First-principles data

the hafnium nickel sulfide Hf4Ni2S (#12) was studied in r2SCAN, where its color coordinate L* equals 76, its a* value equals 3, its CIE b* equals 5 and its CIE 1976 a,b chroma equals 5.